Simulation summary

Calculations on an m-HfO$_{2}$ (111) slab in vacuum (P21/c, 6 cation layers) (bare, Ti_Hf doping, 1 per 49 Å² cell, dopants in the topmost cation layer) with LDA on r2SCAN+rVV10 geometries (remark: not checked against measurements) yield a solution energy E$_{sol}$ referenced to rutile-phase TiO$_{2}$ and monoclinic HfO$_{2}$ of -0.043 eV per Ti and a doping-induced change in the vacuum level difference (dopant-side surface minus opposite surface) of 0.23 eV.